{"formula": "clean (110) surface of tungsten", "case": "reaction CH3S* → CH3* + S* at a full inhibitor layer of methanethiol (bound by MeSH → CH3S* + ½ H2; 8.1 per nm²), simulation cell cross-section 1.48 nm²", "xc": "transition-state theory on rev-vdW-DF2//r²SCAN+rVV10", "remark": "r2SCAN+rVV10 missed its lab check on layers' densities and losses; a higher saddle may lie on the way; other bonds change too; the products may lie far above their lowest places; with estimated vibrations", "log10 of the reverse rate constant in s⁻¹ at 250 °C": 6.9}
{"formula": "clean (100) surface of copper", "case": "reaction Ru(EtCp)2 → C14H17Ru* + H* (by C-H scission; Ru(EtCp)2 = bis(ethylcyclopentadienyl)ruthenium) at a full inhibitor layer of butanethiol (bound by BuSH → C4H9S* + ½ H2; 5.9 per nm²), less one molecule per cell,, A = 1.01 nm², P = 10 Pa", "xc": "transition-state theory on r²SCAN+rVV10", "remark": "not checked against measurements; a higher saddle may lie on the way; a surface atom is drawn up, over an unknown barrier; the reference layer relaxed to a lower form; with estimated vibrations", "log10 of the reverse rate constant in s⁻¹ at 250 °C": 4.4}
{"formula": "clean (101̄0) surface of ruthenium", "case": "reaction Hf(NMe2)4 → C8H23HfN4* + H* (by C-H scission; Hf(NMe2)4 = tetrakis(dimethylamido)hafnium) at a full inhibitor layer of (dimethylamino)trimethylsilane (bound by SiMe3(NMe2) → SiC5H14N* + ½ H2; 2.2 per nm²), less one molecule per cell,, A = 0.92 nm², P = 10 Pa", "xc": "transition-state theory on rev-vdW-DF2//r²SCAN+rVV10", "remark": "not checked against measurements; its electronic state is in doubt; r2SCAN+rVV10's magnetism here may be an artefact; with estimated vibrations", "log10 of the reverse rate constant in s⁻¹ at 250 °C": 4.4, "decadic logarithm of the reaction probability per incident molecule at 250 °C": -4.1}
{"formula": "Cl-capped silicon (100)-(2×1) surface, one Cl on each atom of the dimers", "case": "reaction Cl* + Hf(NEtMe)4 → NEtMe* + HfCl(NEtMe)3 (Hf(NEtMe)4 = tetrakis(ethylmethylamido)hafnium), A = 1.18 nm², P = 10 Pa", "xc": "transition-state theory on rev-vdW-DF2//r²SCAN+rVV10", "remark": "this method missed its lab check on sticking probabilities; a lower path may exist", "log10 of the reverse rate constant in s⁻¹ at 250 °C": 11.7, "decadic logarithm of the reaction probability per incident molecule at 250 °C": -16.2}
{"formula": "TiN(111), with a full layer of O in the places of the next N, and H on one O in three, carrying the product of O-H* + MoCp2H2 → O-MoH(C5H5)2* + H2", "case": "reaction MoH(C5H5)2* + H2 → MoH2(C5H5)2* + H* (with that H on an atom that held the fragment), A = 0.93 nm², P = 10 Pa", "xc": "transition-state theory on optB88-vdW//r²SCAN+rVV10", "remark": "not checked against measurements; a product has no bond to the surface, and might desorb; a structure isn't fully relaxed; other bonds change too; the precursor's own reaction is doubtful; the reference surface relaxed to a lower form", "log10 of the reverse rate constant in s⁻¹ at 250 °C": -8.6}
{"formula": "bare Mo(110)", "case": "reaction C3H10NSi* → CH3* + C2H7NSi* at a full inhibitor layer of hexamethyldisilazane (bound by SiMe3(NHSiMe3) → SiC3H10N* + SiC3H9*; 1.3 per nm²), 1.54 nm² cell", "xc": "transition-state theory on optB88-vdW//r²SCAN+rVV10", "remark": "r2SCAN+rVV10 missed its lab check on layers' densities and losses; the products may lie far above their lowest places; with estimated vibrations", "log10 of the reverse rate constant in s⁻¹ at 250 °C": 0.4}